Calculated properties

At the r²SCAN level, a (0001)-oriented surface of W2BS2 in P63/mmc shows a surface energy of 0.03 J/m².